Simulation summary

cubic Si (space group No. 227), primary knock-on silicon atom, struck atom bonded to 4 Si, 20.6 eV transferred, single event, 144 atoms per cell, 0 K, initial momentum along [0.78 0.26 1], 25° off the direction to a bonded atom, Si lying 3.7 Å downrange at a lateral offset of 0.9 Å | r2SCAN meta-GGA (remark: not checked against measurements) | trajectory's peak potential energy above that of the defect-free crystal: 17.99 eV
Si3N4, recoiling Si atom, β-Si3N4 structure, bonded to 4 N, 182-atom cell at 0 K, kicked about 3° off [10-10], 51° from pointing at a bonded neighbour, on a line that passes 1.1 Å from the Si atom 2.8 Å ahead, one trajectory after a recoil of 35.7 eV | HSE06 on r2SCAN geometries (remark: not checked against measurements) | trajectory's peak potential energy above that of the defect-free crystal: 28.18 eV
MgO (space group Fm-3m), recoiling Mg atom, bonded to 6 O, 184-atom cell at 0 K, kicked along [-1 -0.15 0.14], 12° from pointing at a bonded neighbour, on a line that passes 0.4 Å from the O atom 2.0 Å ahead, one trajectory after a recoil of 81 eV | PBEsol on r2SCAN geometries (remark: not checked against measurements) | trajectory's peak potential energy above that of the defect-free crystal: 54.84 eV
hexagonal Al1 N1 (space group No. 186), primary knock-on nitrogen atom, hexagonal wurtzite lattice, struck atom bound to 4 aluminum atoms, cell of 192 atoms at 0 K, knocked away from one of them at roughly 3° to the bond line, 68° from heading straight for a bonded atom and 106° from the hexagonal axis, initial line of flight missing the nitrogen atom 4.1 Å ahead by 1.4 Å, a single recoil of 22.6 eV | r2SCAN meta-GGA (remark: not checked against measurements) | trajectory's peak potential energy above that of the defect-free crystal: 17.67 eV
Al2 O3, primary knock-on oxygen atom, corundum structure, PKA coordinated by 4 Al, 190-atom supercell, T = 0 K, recoil direction about 3° from [112̄0] and 24° from the direction to a bonded neighbor, impact parameter 0.2 Å with the O atom 4.8 Å ahead, single trajectory at a PKA energy of 42.8 eV | PBEsol on r2SCAN geometries (remark: not checked against measurements) | trajectory's peak potential energy above that of the defect-free crystal: 28.70 eV
hexagonal C1 Si1 (space group No. 186), primary knock-on silicon atom, one simulation of a 20.6 eV primary knock-on atom with 4 bonds to C on one of the crystallographically distinct 4H sites, supercell of 192 atoms at 0 K, launched in the [1 -0.01 -0.99 -0.23] direction, 4° from head-on to a bonded atom, along a line missing the carbon atom 1.9 Å ahead by 0.1 Å | r2SCAN molecular dynamics | potential energy relative to the perfect crystal at 3.78 fs: 3.78 eV | potential energy relative to the perfect crystal at 5.7 fs: 7.96 eV | potential energy relative to the perfect crystal at 7.75 fs: 8.97 eV | potential energy relative to the perfect crystal at 11.5 fs: 7.94 eV | potential energy relative to the perfect crystal at 16.66 fs: 11.83 eV | potential energy relative to the perfect crystal at 25.39 fs: 16.37 eV
cubic ordered Si₀.₅Ge₀.₅ (space group No. 216), primary knock-on silicon atom, 4-fold coordinated by Ge, 144 atoms in the cell, 0 K, knock-on direction ≈3° from [100] and 53° from an outward bond vector, Ge atom 4.2 Å ahead and 1.8 Å off that line, one run with recoil energy 18.8 eV | r2SCAN meta-GGA (remark: not checked against measurements) | trajectory's peak potential energy above that of the defect-free crystal: 15.82 eV
C (space group Fd-3m), recoiling C atom, bonded to 4 C, 184-atom cell at 0 K, kicked along [0.69 1 -0.38], 54° from pointing at a bonded neighbour, on a line that passes 0.8 Å from the C atom 4.3 Å ahead, one trajectory after a recoil of 46.9 eV | r2SCAN meta-GGA (remark: not checked against measurements) | trajectory's peak potential energy above that of the defect-free crystal: 37.88 eV
HfO2, recoiling O atom, monoclinic baddeleyite structure, axes a < b < c, β = 99°, bonded to 4 Hf, 192-atom cell at 0 K, kicked along [0.17 -1 0.28], 30° from pointing at a bonded neighbour, on a line that passes 1.1 Å from the Hf atom 1.9 Å ahead, one trajectory after a recoil of 35.7 eV | HSE06 on r2SCAN geometries (remark: not checked against measurements) | trajectory's peak potential energy above that of the defect-free crystal: 24.49 eV